Calculated properties

compound	case	functional	remark	intensity-weighted average harmonic wavenumber [cm^-1]
hydroxylated α-cristobalite SiO2(101) (single silanols, 4.9 OH/nm²)	band of the bend of CH bonded to two C (mixed with the rock of CH3 bonded to O; the 2nd highest in wavenumber of 8 such; 2 modes per cell) at the reacting site after the step O-H* + SiPh(OMe)3 → O-SiPh(OMe)2* + MeOH, 1.6 nm² surface cell	r2SCAN+rVV10	such values missed their lab check in r2SCAN+rVV10; the product may have lower forms	1208